Crystal & Space group & Theory & Result \\
\hline
Zn6TiMg5 & No. 65 & r2SCAN meta-GGA & unscreened intraband plasma energy 4.32 eV; minimum unscreened plasma energy over polarizations 4.06 eV; lowest plasmon energy 12.60 eV; plasmonic FOM (−Re ε/Im ε) at 633 nm 0.39; solar absorptance of an opaque sample 30 %; T_vis of a 10 nm film 14 % \\
FeScB4 & No. 55 & r2SCAN meta-GGA & unscreened intraband plasma energy 2.68 eV; minimum unscreened plasma energy over polarizations 2.53 eV; lowest plasmon energy 22.79 eV; solar absorptance of an opaque sample 51 %; T_vis of a 10 nm film 29 %; width of the hyperbolic region 0.00 eV \\
Sc6PtAs2S3 & C2/m & r2SCAN meta-GGA & unscreened intraband plasma energy 2.79 eV; minimum unscreened plasma energy over polarizations 2.00 eV; lowest plasmon energy 17.57 eV; solar absorptance of an opaque sample 55 %; T_vis of a 10 nm film 47 %; width of the hyperbolic region 0.00 eV \\
Au4Ag3 & No. 139 & r2SCAN meta-GGA & unscreened intraband plasma energy 7.93 eV; minimum unscreened plasma energy over polarizations 7.87 eV; plasmonic FOM (−Re ε/Im ε) at 633 nm 4.0; solar absorptance of an opaque sample 18 %; T_vis of a 10 nm film 54 %; width of the hyperbolic region 0.00 eV \\
Ru4Ta3Mg & No. 47 & r2SCAN meta-GGA & unscreened intraband plasma energy 3.59 eV; minimum unscreened plasma energy over polarizations 2.73 eV; lowest plasmon energy 16.62 eV; solar absorptance of an opaque sample 46 %; T_vis of a 10 nm film 16 %; width of the hyperbolic region 0.00 eV \\
RaAsF & No. 63 & r2SCAN+rVV10 & unscreened intraband plasma energy 3.41 eV; minimum unscreened plasma energy over polarizations 0.18 eV; lowest plasmon energy 2.20 eV; width of the transparent region above the plasmon frequency 0.77 eV; solar absorptance of an opaque sample 66 %; T_vis of a 10 nm film 94 % \\
Hf2CTe & R3m & r2SCAN meta-GGA & unscreened intraband plasma energy 3.03 eV; minimum unscreened plasma energy over polarizations 2.61 eV; lowest plasmon energy 19.90 eV; onset of interband transitions 0.35 eV; solar absorptance of an opaque sample 53 %; T_vis of a 10 nm film 34 % \\
AgLa2Ba & No. 99 & r2SCAN meta-GGA & unscreened intraband plasma energy 3.00 eV; minimum unscreened plasma energy over polarizations 2.57 eV; lowest plasmon energy 9.23 eV; plasmonic FOM (−Re ε/Im ε) at 633 nm 0.56; solar absorptance of an opaque sample 39 %; T_vis of a 10 nm film 34 % \\
Bi4Rh6Mg & No. 187 & r2SCAN meta-GGA & unscreened intraband plasma energy 2.70 eV; minimum unscreened plasma energy over polarizations 2.58 eV; lowest plasmon energy 16.70 eV; solar absorptance of an opaque sample 46 %; T_vis of a 10 nm film 23 %; width of the hyperbolic region 0.00 eV \\
WTi & No. 59 & r2SCAN meta-GGA & unscreened intraband plasma energy 4.77 eV; minimum unscreened plasma energy over polarizations 3.04 eV; lowest plasmon energy 15.46 eV; plasmonic FOM (−Re ε/Im ε) at 633 nm 0.01; solar absorptance of an opaque sample 38 %; T_vis of a 10 nm film 19 % \\
TiPd7Cu4 & P-3m1 & r2SCAN meta-GGA & unscreened intraband plasma energy 3.57 eV; minimum unscreened plasma energy over polarizations 3.12 eV; plasmonic FOM (−Re ε/Im ε) at 633 nm 0.38; solar absorptance of an opaque sample 34 %; T_vis of a 10 nm film 20 %; width of the hyperbolic region 0.00 eV \\
Sc4Rh5Zn & P4/mmm & r2SCAN meta-GGA & unscreened intraband plasma energy 4.21 eV; minimum unscreened plasma energy over polarizations 4.09 eV; lowest plasmon energy 10.99 eV; plasmonic FOM (−Re ε/Im ε) at 633 nm 0.40; solar absorptance of an opaque sample 42 %; T_vis of a 10 nm film 39 % \\